Computed values

We ran LAK on r2SCAN geometries on an O atom (neighbours Zn at 1.95 Å (which has 4 O), Zn at 2.11 Å (4 O), In at 2.11 Å (6 O), In at 2.13 Å (5 O); 2.34 Å from the defect) at interstitial H (charge -1; as H on metal; nearest metals Zn at 1.6 Å, Zn at 1.7 Å, Zn at 2.9 Å, Zn at 3.1 Å and In at 3.3 Å) in low-density a-InGaZnO4 (ρ = 5.53 g/cm³) (remark: such values missed their lab check; a learned potential made the glass; usually not the lowest form at this charge; the sign means little, as η is near 1) and found that its ¹⁷O QCC (C_Q) is -1.72 MHz and its EFG tensor asymmetry is 0.95.